Simulation summary

According to WC, FeLa2O6Sc (R-3, rhombohedral) has a maximum spin magnetic moment on a single atom of 3.900 Bohr magnetons.
According to r2SCAN, O6Sr2VW (Fm-3m, cubic) has a maximum spin magnetic moment on a single atom of 2.220 Bohr magnetons.
According to PBE+U, Al3Fe2LiO8 (R3m, rhombohedral) has a maximum spin magnetic moment on a single atom of 4.270 Bohr magnetons.
At the PBE+U level, NiO16P4V3 (Pm, monoclinic) shows a maximum spin magnetic moment on a single atom of 1.900 Bohr magnetons.